Calculated properties

| Compound | Symmetry | System | Functional | Remark | Result | experiment |
|---|---|---|---|---|---|---|
| BiY$_{3}$O$_{6}$ | R-3 | - | HSEsol | - | calculated E$_{gap}$ 3.74 eV | - |
| Mg$_{3}$NF$_{3}$ | Pm-3m | - | r2SCAN+rVV10 | - | magnetic moment per atom 0.00 μB per atom | - |
| HfZn$_{2}$Cs$_{2}$SeS$_{4}$ | C2/c | - | DFT (r2SCAN) | - | magnetic moment per atom 0.00 μB per atom | - |
| ReUB$_{4}$ | P-6m2 | - | DFT (r2SCAN) | - | enthalpy of formation -0.16 eV atom⁻¹ | - |
| Nb$_{12}$Ta$_{7}$N$_{20}$ | P6$_{3}$/mmc | - | DFT (r2SCAN) | - | incompressibility 326 GPa | - |
| V$_{2}$InLi$_{3}$O$_{8}$ | C2/m | - | G0W0@r2SCAN | - | minimum direct gap from r²SCAN-based G₀W₀ 5.65 eV; difference between the direct and fundamental band gaps (G0W0 from r2SCAN) 0.07 eV | - |
| Na2Th2Ir5Si5 | P4/nmm | - | r2SCAN+rVV10 | - | calculated E$_{gap}$ 0.00 eV | - |
| Sc2Al2Si2C5 | R-3m | - | DFT (r2SCAN) | - | enthalpy of formation -0.40 eV atom⁻¹ | - |
| AlTiAu$_{2}$ | Fm-3m | (110)-oriented surface | DFT (r2SCAN) | - | E$_{vac}$ − E$_{F}$ 4.63 eV | - |
| ZnRu$_{2}$LaP | P4/nmm | - | DFT (r2SCAN) | - | incompressibility 151 GPa | - |
| Zr$_{7}$Ba$_{2}$O$_{16}$ | R-3 | neutral missing O atom | DFT (r2SCAN) | - | vacancy formation energy of the most electronegative element 6.26 eV; M$_{tot}$(with vacancy) − M$_{tot}$(pristine) 0.00 Bohr magnetons | - |
| ZnCu$_{2}$SiO$_{4}$ | I-42d | (110)-oriented surface | DFT (r2SCAN) | may be polar | surface energy per unit area 1.06 J m-2 | - |
| Zr$_{4}$HfMgN$_{6}$ | C2/m | (20-1)-oriented surface | DFT (r2SCAN) | - | surface energy per unit area 1.54 J m-2 | - |
| Sn$_{4}$In$_{8}$Zn$_{3}$MoSb$_{15}$Se | Cm | - | r2SCAN+rVV10 | the magnetic order is undecided | magnetic moment per atom 0.09 μB per atom | - |
| TiPb$_{3}$O$_{5}$ | Pmc2$_{1}$ | - | G0W0@r2SCAN (with r2SCAN's spin-orbit coupling added) | - | calculated smallest direct gap from G0W0 with spin-orbit coupling 3.72 eV; calculated difference between the direct and fundamental band gaps (G0W0+SOC) 0.43 eV | - |
| ordered Na$_{0.5}$Li$_{0.5}$SnN | Cm | - | r2SCAN+rVV10 | - | enthalpy of formation -0.26 eV atom⁻¹ | - |
| LiMg$_{10}$O$_{10}$HF$_{2}$ | R-3m | - | hybrid DFT (HSE06) | - | calculated minimum direct band gap 6.41 eV | - |
| SnPbY$_{2}$Ge$_{2}$ | Pmmn | - | DFT (r2SCAN) | - | mean atomic volume 24.8 A^3/atom | - |
| CrSiTe3 | R-3 | - | r2SCAN+rVV10 | - | calculated density 5.51 g/cm³; energy above the lowest-energy combination of other phases -51 meV atom⁻¹; cohesive energy 3.54 eV atom⁻¹ | density 5.621 g/cm³ (hexagonal, calculated from X-ray cell) |
| Zn$_{11}$Pt$_{4}$Sc | P4/mmm | - | DFT (PBEsol) | - | incompressibility 147 GPa | - |
| Zr3Ir4 | R-3 | (10-10) surface | DFT (r2SCAN) | - | surface energy per unit area 1.96 J m-2 | - |
| SnBe$_{2}$O$_{4}$ | R-3 | - | the study of doping limits (r2SCAN, against HSE06's band edges) | - | p-type doping limit above the VBM 1.18 eV; n-type Fermi-level pinning position below the conduction band edge 0.12 eV | - |
| Te$_{2}$O$_{5}$ | P2$_{1}$ | - | DFT (r2SCAN) | - | enthalpy of formation -1.03 eV atom⁻¹ | - |
| alpha-ZrSi | Pnma | (211)-oriented surface | DFT (PBEsol) | - | surface energy per unit area 1.97 J m-2 | - |